Calculations on Al3BAs4 (P-43m) with PET-OMat-S (machine-learned potential) yield a modulus of rigidity (Hill average) of 49.07 GPa, a polycrystalline Young's modulus (Hill) of 121.2 GPa, a single-crystal elastic constant C11 of 123.9 GPa, a single-crystal elastic constant C12 of 52.28 GPa and a single-crystal elastic constant C44 of 60.60 GPa.

Calculations on InGaAsBi (Pmm2) with PET-MAD-S 1.6 (machine-learned potential) yield a modulus of rigidity (Hill average) of 24.14 GPa and a polycrystalline Young's modulus (Hill) of 61.75 GPa.